HISS predicts that Al5Se8(001) surface (F-43m) (10.4 Å thick film) has an electron work function of 6.12 eV.
DFT (PBEsol) gives the (110) surface of Ti2MnFe (P4/mmm) (8.3 Å film) an electron work function of 4.64 eV.
DFT-LDA gives Rh4InSe8(001) surface (F-43m) (15.8 Å thick film) an electron work function of 5.46 eV.
N12 gives ScGeSe(100) surface (P4/nmm) (9.2 Å thick film) an electron work function of 3.89 eV.
DFT (PBEsol) gives SrLa2Sn2(100) surface (P4/mbm) (9.0 Å thick film) an electron work function of 2.76 eV.
r2SCAN meta-GGA gives PtCuAl(11-20) surface (P-3m1) (6.4 Å thick film) an electron work function of 4.93 eV.
PBEsol+D3(BJ) gives LaAuAgGe2(100) surface (I-4m2) (8.7 Å thick film) an electron work function of 3.80 eV.
DFT (PBEsol) gives ordered BaPd3Ga0.5Al0.5(11-20) surface (R-3) (6.6 Å thick film) an electron work function of 3.82 eV.
DFT (PBEsol) gives NiCu(100) surface (Pnma) (10.5 Å thick film) an electron work function of 4.93 eV.
HSE06 hybrid DFT predicts that Ta5Ru6Ni(001) surface (Immm) (19.1 Å thick film) has an electron work function of 4.81 eV.
DFT (PBEsol) predicts that FePt2Ga(100) surface (I4/mmm) (3.9 Å thick film) has an electron work function of 4.98 eV.
DFT (PBEsol) gives CaMg3Cu3(0001) surface (P6_3/m) (6.3 Å thick film) an electron work function of 3.66 eV.
AM05 gives BaZn2(110) surface (Imma) (10.5 Å thick film) an electron work function of 1.37 eV.
DFT (PBEsol) predicts that YAgCuIn(110) surface (F-43m) (9.5 Å thick film) has an electron work function of 3.76 eV.
MS1 predicts that ordered Zr0.5Ti1.5N(010) surface (Amm2) (13.9 Å thick film) has an electron work function of 3.55 eV.
HSE06 hybrid DFT gives RhCoP(101) surface (P4/nmm) (9.0 Å thick film) (remark: doubtful) an electron work function of 4.36 eV.
WC predicts that Sc4Ru3Ga(10-10) surface (R-3m) (5.2 Å thick film) has an electron work function of 3.10 eV.
HSE03 gives Sr2Ni3(10-10) surface (P-3m1) (3.5 Å thick film) (remark: doubtful) an electron work function of 3.08 eV.
r2SCAN meta-GGA gives Y3Ni2Si2(100) surface (Immm) (8.0 Å thick film) an electron work function of 3.48 eV.
SOGGA gives AuInSb(11-20) surface (P3m1) (8.1 Å thick film) (remark: doubtful) an electron work function of 4.42 eV.
r2SCAN+D3(BJ)-ATM gives C14 Laves phase KAg2(10-10) surface (14.9 Å thick film) an electron work function of 2.32 eV.
rVV10 gives a sheet of V2S (P4/nmm) (2 layers) an electron work function of 4.51 eV.
r2SCAN meta-GGA gives a (010) film of TaRu (about 10 Å thick) an electron work function of 4.05 eV.
DFT-LDA predicts that RhPd3(100) surface (I4/mmm) (5.8 Å thick film) (remark: doubtful) has an electron work function of 5.35 eV.
HISS gives LaIr2GeSi(100) surface (I4mm) (8.3 Å thick film) an electron work function of 4.19 eV.
r2SCAN+D3(BJ) gives a 2D sheet of TaNi2Te2 (Pnma) (1 ML) an electron work function of 4.42 eV.
DFT-LDA gives Rh4Pt(100) surface (I4/m) (9.0 Å thick film) an electron work function of 5.21 eV.
HSE06 hybrid DFT gives BaAuSn(100) surface (Imm2) (7.4 Å thick film) (remark: doubtful: this k-mesh is coarse for a metal) an electron work function of 3.02 eV.
r2SCAN meta-GGA predicts that Ru2CoNi(11-20) surface (P-6m2) (3.9 Å thick film) (remark: doubtful) has an electron work function of 4.31 eV.
r2SCAN+SOC predicts that PtBiS(001) surface (P2_13) (9.4 Å thick film) has an electron work function of 4.57 eV.
HISS+SOC predicts that a (311) film of AuAl2 (about 13 Å thick, with Ga for the outermost Al) has an electron work function of 4.81 eV.
DFT (PBEsol) predicts that TiAl2(010) surface (Pmmn) (7.5 Å thick film) has an electron work function of 4.06 eV.